Within DFT (r2SCAN), an O atom (bonded to 1 Ga and 2 Zn at 1.84 to 1.94 Å) in low-density non-crystalline InGaZnO4 (mass density 4.75 g/cm³) (defect-free, melt-quenched sample 1) (remark: such values missed their lab check; a learned potential made the glass) is found to have an electric quadrupole coupling constant C_Q of the O-17 nucleus of 5.17 MHz and an electric field gradient asymmetry parameter of 0.71.